First-principles data

- thermal ALD of Rh on Rh(111) from RhH(CO)4, then O2, then CH3OH, doses: 10 Pa for 2 s then 100 Pa for 10 s then 100 Pa for 10 s, with 5 s purges: a mean-field microkinetic model on optB88-vdW//rev-vdW-DF2 (worse than guessing on published processes) (remark: this model missed its lab check; the model has no sink for the precursor's carbon, so any that stays limits growth; unlimited, CVD-like growth from an endless supply of gas, with solid C favoured) net Rh loading per cycle at T = 100 °C 25 atoms/nm², net Rh loading per cycle at T = 200 °C 16000 atoms/nm², net Rh loading per cycle at T = 300 °C 150000 atoms/nm², net Rh loading per cycle at T = 400 °C 140000 atoms/nm²
- plasma-free, thermal ALD of MnP-type RhSi on its own Si-terminated (011) face (indexed with b < a < c), dosing Rh(CO)2Cp before Si3H8, doses: 10 Pa for 2 s then 100 Pa for 10 s, with 5 s purges: a mean-field microkinetic model on optB88-vdW//rev-vdW-DF2 (worse than guessing on published processes) (remark: this model missed its lab check; the model has no sink for the precursor's carbon, so any that stays limits growth; self-limited growth) net Rh loading per cycle at T = 400 °C 8.3 atoms/nm², net Si loading per cycle at T = 400 °C 11 atoms/nm²